Calculated properties

(0001)-oriented α-Al2O3 with its surface hydroxylated to 15.3 bridging OH per nm², C atom (in C4H13AlNO; bonded to 3 H and C) of the adsorbed product of the step O-AlH2(NEtMe2)* + H2O → O-AlH(OH)(NEtMe2)* + H2 (earlier: AlH3(NEtMe2) binds at O-H and loses H as H2), θ = 0.73 nm⁻² / r²SCAN on r²SCAN+rVV10 geometries (remark: the product may have lower forms) / Bader atomic charge q(C) in the electronic ground state -0.02 e / net Bader charge of the core-ionized carbon atom, core-hole charge included -1.12 e / adsorbate Bader electron gain in the core-hole state (overstates charge transfer) 0.07
hydroxylated bixbyite In2O3(111), with 3.4 bridging OH per nm², reaction O-H* + O-GaEt2* → (O)2GaEt* + C2H6 (later ligand exchange; following O-H* + GaEt3 → O-GaEt2* + C2H6; the grafted Ga is bonded to one O and one OH of the surface), 1.78 nm² cell / rev-vdW-DF2//r²SCAN+rVV10 (remark: r2SCAN+rVV10 missed its lab check on barriers; a lower path may exist) / ΔE‡ 1.65 eV / backward barrier from the adsorbed products 1.32 eV
Cu2O in Pn-3m, no. 224, Ti replacing Cu / HSE06 / shortest Ti–O bond length, q = 0 1.75 angstrom / displacement of Ti from the lattice site in charge state 0 0.56 angstrom
rutile SnO2 in P42/mnm, Cd on Sn's site, charge -1, spin 1/2, about C2h symmetry, nucleus: Cd with 6 O at 2.15 to 2.23 Å, part of the defect, 2.15 Å from the atom with the most spin / HSE06 (remark: the isotropic part lacks core polarization) / cadmium-111 principal hyperfine constant smallest in magnitude 306 MHz / intermediate-magnitude principal value of the ¹¹¹Cd hyperfine tensor 455 MHz / cadmium-111 principal hyperfine constant largest in magnitude 550 MHz
α-cristobalite SiO2(101) surface with 4.9 single silanol groups per nm², band of the C-H stretch of CH3 bonded to N (the higher in wavenumber of 2 such; one mode per cell) at the reacting site after the step Hf-O-H* + Zr(NMe2)4 → Hf-O-Zr(NMe2)3* + HNMe2 (earlier: HfCl4 binds at O-H and loses Cl as HCl, then H2O replaces the grafted group's Cl with OH, releasing HCl (three times)), A_cell = 1.6 nm² / r²SCAN+rVV10 (remark: the product may have lower forms) / average length of the stretching bonds 1.098 angstrom / longitudinal interatomic force constant (Cartesian IFC) of the bond 28.3 eV/Å²
cubic SrTiO3 (Pm-3m) doped with Y on 12.5% of the Sr sites (2.1×10²¹ cm⁻³), periodic dopants in charge state q = 0, undoped lattice parameters from r2SCAN, w/o SOC / r²SCAN (remark: the same calculation in HSE06 missed its lab check; forms that distort the whole host were lower) / Fermi level relative to the valence band maximum 2.713 eV / optical (conductivity) effective mass of electrons 0.816 m0 / plasma energy E_p without background dielectric screening 1.88 eV
bixbyite Y2O3, Si replacing Y paired with a vacant Y site, charge -1, spin 1/2, on the Y site with 6 O at a mean 2.28 Å and the Y site with 6 O at a mean 2.28 Å, about C1 symmetry, nucleus: O with 1 Si at 1.68 Å and 3 Y at 2.53 to 2.87 Å, 2.72 Å from the atom with the most spin / HSE06 (remark: this charge is never the stable one) / ¹⁷O A_iso -11.4 MHz / uniaxial hyperfine constant b of the oxygen-17 nucleus (A∥ = a + 2b) -9.53 MHz / electric quadrupole interaction constant eQV_zz/h of O-17 -4.05 MHz / asymmetry parameter η 0.22 / N↑ − N↓ in the atom's Voronoi cell 0.052 electrons / s-projected spin magnetization within the atom's PAW sphere 0.002 electrons
IrCl3 adsorbate on the Si-terminated (011) surface of IrSi (axis setting b < a < c) precovered with 8.3 I atoms per nm², lateral cell area: 1.57 nm² / RPBE//rev-vdW-DF2 (remark: the same calculation in rev-vdW-DF2 missed its lab check on clean surfaces; the layer rearranges into a higher form than its reference, and a lower one may exist; it may split as it lands; a bond is so stretched that an adsorbate may be little more than its pieces; an adsorbed state may be short-lived; the clean surface was searched harder than the layer) / ΔΔE_ads vs. clean surface (positive = weaker binding) 3.24 eV
Ga at an Mo site in a-Mo2C, average over sites / RPBE on r²SCAN geometries (remark: not checked against measurements; a learned potential made the glass; sites were chosen for an easy hop of the host's atom) / dopant–vacancy pair binding energy, adjacent Mo vacancy, positive if attractive 0.25 eV
AlH2(hfac) adsorbed on Al/Cu-terminated θ-CuAl2(101), hfac: hexafluoroacetylacetonate / rev-vdW-DF2 / shortest Al–Cu bond length between adsorbate and surface 2.47 angstrom / nearest-neighbour distance from adsorbate Al to surface Al 3.05 angstrom / shortest H–Cu bond length between adsorbate and surface 1.60 angstrom / shortest O–Al bond length between adsorbate and surface 1.96 angstrom / shortest C–Al bond length between adsorbate and surface 2.15 angstrom / maximum Al-H bond length within the adsorbate 1.80 angstrom
Si(100)-(2×1):H,NH2 (one of each per dimer, NH2 at the same end of every dimer in a row), band of the bend of NH bonded to Hf and Si (the higher in wavenumber of 2 such; one mode per cell) at the reacting site after the step N-H* + HfCl4 → N-HfCl3* + HCl, A_cell = 1.2 nm² / r²SCAN+rVV10 (remark: not checked against measurements; the product may have lower forms) / I_IR per cell (E ⊥ surface) 32 km/mol
InGaZnO4:Ta (R3m) at a doping concentration of 7.7×10²⁰ cm⁻³ (6.25% of Zn replaced), crystalline, separate Ga and Zn layers, periodic dopants (q = 0, site sym. m), undoped r2SCAN cell, w/o SOC / r²SCAN (remark: not checked against measurements) / VBM shift upon doping, with host-core alignment -0.071 eV / fraction of spectral weight preserved at the valence band edge 75 % / proportion of the VBM wavefunction residing on Ta 0.1 % / change in CBM energy due to doping, with the host atom cores as reference -0.078 eV / spectral weight retained by the conduction band edge 99 % / Ta contribution to the conduction band minimum 0.4 %
the reaction N2H4* → 2 NH2* on Ru(10-15) precovered with 1.8 acac per nm², 1.69 nm² cell, acac: acetylacetonate / optB88-vdW//rev-vdW-DF2 (remark: not checked against measurements) / reaction energy for separately adsorbed reactants and products -2.00 eV
(0001) surface of β-Si3N4 bearing 6.0 NH2 and 6.0 NH per square nanometer, band of the antisymmetric Si-Cl stretch of Cl bonded to Si (one mode per cell) at the reacting site after the step N-H* + SiHCl3 → N-SiHCl2* + HCl, A_cell = 1.5 nm² / rev-vdW-DF2 (remark: not checked against measurements; the product may have lower forms; less sure, as it couples to atoms that were held) / I_IR per cell (E ⊥ surface) 22 km/mol
O vacancy holding one H in amorphous In-Si oxide (In:Si = 5:1), sample size 11 (sites that can act as electron traps), Fermi level at E_C / HSE06 (remark: a learned potential made the glass; not checked against measurements) / share of sites most stable in charge state +1 100 %
amorphous InGaZnO4, In atom (bonded to 5 O; 3.45 Å from the defect) at an O vacancy with one H 2.1 Å away (charge -1; as H on metal; the missing O was bonded to 1 Ga and 2 Zn; the metals nearest to the vacant site are Zn at 1.4 Å, Ga at 1.6 Å, Zn at 2.8 Å, Zn at 3.4 Å and Zn at 3.6 Å) / r²SCAN (remark: such values missed their lab check, which had only other elements; a learned potential made the glass; metals trap two of the electrons, and in HSE06 such forms are almost never as stable as charge +1) / ¹¹⁵In NMR quadrupolar coupling parameter C_Q -201 MHz / electric field gradient asymmetry parameter 0.14
TaP in I41md, no. 109, suspended (001)-oriented film, 1.14 nm in thickness,, non-symmetric slab, 8 layers of atoms, tantalum-terminated upper face decorated with ordered fluorine adatoms (9 nm⁻²), at 300 K, current parallel to the less resistive <100> axis in the film plane / RPBE on rescaled r²SCAN geometries (remark: not checked against measurements) / width-normalised ballistic conductance for a chemical potential shift of -0.2 eV 8.97 G₀/nm / width-normalised ballistic conductance for a chemical potential shift of -0.1 eV 7.86 G₀/nm / width-normalised ballistic conductance for a chemical potential shift of +0.1 eV 6.10 G₀/nm / width-normalised ballistic conductance for a chemical potential shift of +0.2 eV 4.03 G₀/nm
4H-SiC in P63mc, no. 186, Al replacing Si paired with Mg replacing Si, 4H polytype, charge 0, spin 3/2, on the hexagonal site of Si and the quasi-cubic site of Si, about Cs symmetry, nucleus: Mg with 4 C at 2.10 to 2.13 Å, part of the defect, 2.1 Å from the atom with the most spin / PBEsol on HSE06 geometries / C_Q(²⁵Mg) 1.25 MHz / N↑ − N↓ in the atom's Voronoi cell 0.131 electrons
Ni/Si-terminated NiSi(010) with one Ni atom 5.0 Å below the surface replaced by Pt, indexed with b < a < c / RPBE on rescaled rev-vdW-DF2 geometries (remark: the same calculation in rev-vdW-DF2 missed its lab check on pure metals) / Pt-for-Ni substitutional energy E_subst (reference states: pure solid Pt, pure ferromagnetic solid Ni) -0.26 eV
clean Ir(111), band of the symmetric C-H stretch of CH3 bonded to Pt (2 modes per cell) at the reacting site after the step Pt(MeCp)Me3 → Pt(MeCp)Me2* + Me*, A_cell = 1.0 nm² / rev-vdW-DF2 (remark: other bonds also changed, which the equation doesn't show; the product may have lower forms) / average length of the stretching bonds 1.101 angstrom
solid Mg(tmeda)(hfac)2, molecular crystal, space group C2/c, 2 formula units per primitive cell / rev-vdW-DF2 (remark: this method missed its lab check on differences between like compounds) / Δ_subE_ZPE -3.1 kJ/mol
an N vacancy near the interface of SiO2 on the polar faces of GaN, 5.9 Å into the GaN from interface 2, the N face, (000-1), of GaN against SiO2, at a site bonded to 4 Ga, Fermi level at the VBM of GaN, against N2 molecules / r²SCAN (remark: one site in one model; not checked against measurements) / defect formation energy in charge state +2 1.93 eV / defect formation energy in charge state +1 1.87 eV / defect formation energy in charge state 0 4.16 eV / defect formation energy in charge state -1 6.60 eV
wurtzite GaN in P63mc, Al on Ga's site next to Mn on Ga's site, charge 0, spin 2, about Cs symmetry, nucleus: Mn with 4 N at 1.95 to 2.02 Å, part of the defect and with the most spin / r²SCAN on HSE06 geometries (remark: transition-metal guests' couplings missed their lab check; the orbital term is left out, and may be large) / ⁵⁵Mn isotropic hyperfine coupling constant -71.4 MHz / A_aniso(⁵⁵Mn) (A∥ = A_iso + 2A_aniso) 18.7 MHz
gas-phase proton-transfer reaction Sn(CH3)2(NH2)2 + NH3 → Sn(CH3)(NH2)3 + CH4 / ωB97M-V//ωB97X-D3(BJ) / enthalpy of reaction at 298 K -24.0 kJ/mol / Gibbs free energy change for the reaction at 100 °C and 1 bar -20.8 kJ/mol / Gibbs free energy change for the reaction at 200 °C and 1 bar -20.4 kJ/mol / Gibbs free energy change for the reaction at 300 °C and 1 bar -20.1 kJ/mol / Gibbs free energy change for the reaction at 400 °C and 1 bar -19.8 kJ/mol
adlayer of NiCp on Al-terminated Ni2Al3(10-11), lateral cell area: 1.21 nm² / rev-vdW-DF2 (remark: not checked against measurements) / mean reaction energy per adsorbate for forming the adlayer from Ni(s), CH4(g) and H2(g), at 0.8 nm⁻² 3.54 eV / mean reaction energy per adsorbate for forming the adlayer from Ni(s), CH4(g) and H2(g), at 1.7 nm⁻² 3.54 eV / mean reaction energy per adsorbate for forming the adlayer from Ni(s), CH4(g) and H2(g), at 2.5 nm⁻² 3.65 eV / mean reaction energy per adsorbate for forming the adlayer from Ni(s), CH4(g) and H2(g), at 3.3 nm⁻² 3.92 eV / mean reaction energy per adsorbate for forming the adlayer from Ni(s), CH4(g) and H2(g), at 4.1 nm⁻² 4.50 eV
freestanding (11-20)-oriented film of wurtzite AlN (P63mc, 10 cation layers thick), 27 Å² surface cell, 4 H2O added to each of the top and bottom faces / r²SCAN+rVV10 (remark: not checked against measurements; some molecules are loosely bound and turn easily; sensitive to the arrangement of H) / ΔIP vs. bare film (bulk VBM reference, mean of both surfaces) -0.24 eV
single-layer ZrSe2 stacked on polar single-layer CuBiP2Se6, √3×√3 ZrSe2 on the Cu-free side of the 1×1 polar layer, rotated 30°, polar layer strained to match and polarized away from the interface / rev-vdW-DF2 (remark: not checked against measurements) / E_v vs. top-surface vacuum level -5.780 eV / E_C − E_vac,top -5.336 eV
reaction Ni2Al3(s) + NiCp2(g) → 3 NiAl(s) + 15/2 C(s) + 5/2 CH4(g) / r²SCAN+rVV10//rev-vdW-DF2 (remark: this method missed its lab check, putting depositions too far uphill) / electronic contribution to the reaction energy -6.23 eV / free energy change of the reaction at 200 °C, 1 bar of each gas -6.95 eV / free energy change of the reaction at 300 °C, 1 bar of each gas -7.09 eV / free energy change of the reaction at 400 °C, 1 bar of each gas -7.21 eV
polar o-HfO2 with 12.5% of the cations replaced by La, placed by filling adjacent cation planes normal to its b axis in turn, and 3.12% of the O sites vacant for compensation, zero stress, Hf28La4O62 supercell, homogeneous switching with the polar and spacer layers exchanging roles / r²SCAN+rVV10 (remark: this method missed its lab check; real films switch at far lower fields) / intrinsic coercive field from the maximum slope of the switching path, forward 14.7 MV/cm / intrinsic coercive field from the maximum slope of the switching path, backward 10.0 MV/cm
TaSi2 in P6222, no. 180, B bound to the Si vacancy, B coordinated by 7 Si and 5 Ta / r²SCAN (remark: not checked against measurements) / binding energy E_b between the vacancy and the B interstitial (zero-point vibrations omitted, positive if binding is favourable) 2.13 eV / E_b of interstitial B to the vacancy (with ZPE, E_b > 0 for attraction) 2.19 eV
GaAs in F-43m, no. 216, ordered substitutional alloy with Bi occupying 1/8 of the As sites, neutral Ga8As7Bi supercell, space group F-43m, uniaxial tension along [111], all other stress components relaxed / PBEsol / true stress at 1% elongation 1.16 GPa / true stress at 2.5% elongation 2.84 GPa / true stress at 5% elongation 5.44 GPa / true stress at 7.5% elongation 7.61 GPa / true stress at 10% elongation 9.41 GPa / true stress at 12.5% elongation 10.7 GPa
monoclinic HfO2 in P21/c, C on O's site next to Mg on Hf's site, charge -2, on the O site with 3 Hf at 2.04 to 2.14 Å / r²SCAN (remark: such values missed their lab check) / O 1s E_B(defective) − E_B(pristine) in the initial-state picture for an atom 2.1 Å from the defect centre -0.58 eV / O 1s E_B(defective) − E_B(pristine) in the initial-state picture for an atom 2.2 Å from the defect centre -0.76 eV / O 1s E_B(defective) − E_B(pristine) in the initial-state picture for an atom 2.5 Å from the defect centre -0.70 eV / O 1s E_B(defective) − E_B(pristine) in the initial-state picture for an atom 2.7 Å from the defect centre -0.86 eV / O 1s E_B(defective) − E_B(pristine) in the initial-state picture for an atom 2.9 Å from the defect centre -0.55 eV / O 1s E_B(defective) − E_B(pristine) in the initial-state picture for an atom 3.0 Å from the defect centre 1.20 eV